We ran r²SCAN on neutral Vac_Se (site 2 of 5) in HfPt3Se5Te3 in P3m1, No. 156 (supercell of 36 atoms) and found that its N(E) within ~0.4 eV of EF is 0.312 states/eV per atom.
We ran PBEsol on Li_Ta in MAX-phase Ta2GaC (sublattice concentration 1/16) and found that its N(E) within ~0.4 eV of EF is 0.320 states/eV per atom.
We ran HSE06 on Ag_Zn in PdCu6Zn in P-6m2, No. 187 (sublattice concentration 1/6) and found that its N(E) within ~0.4 eV of EF is 0.238 states/eV per atom.
We ran r2SCAN+rVV10+SOC on neutral Vac_La (site 1 of 5) in La14YAl in P4/mmm, No. 123 (supercell of 32 atoms) and found that its N(E) within ~0.4 eV of EF is 1.371 states/eV per atom.
When neutral Vac_Pd (site 1 of 5) in Y3Pd12Ag in P4/mmm, No. 123 (supercell of 32 atoms) is calculated with HSEsol, the N(E) within ~0.4 eV of EF is 0.408 states/eV per atom.
When Al_Ge in Cu2ZnGeS2Te2 in Fmm2, No. 42 (sublattice concentration 1/4) is calculated with r²SCAN, the N(E) within ~0.4 eV of EF is 0.166 states/eV per atom.
We ran HISS on D019 MoIr3 and found that its N(E) within ~0.4 eV of EF is 0.440 states/eV per atom.
When Cd substituting for Sc in ScMnAsO in P4/nmm (1 in 8) is calculated with r²SCAN, the N(E) within ~0.4 eV of EF is 0.443 states/eV per atom, the spin polarization near EF is -4.01 %, the net spin magnetic moment per cell is 16.89 μB and the maximum atom-resolved spin moment is 2.448 μB.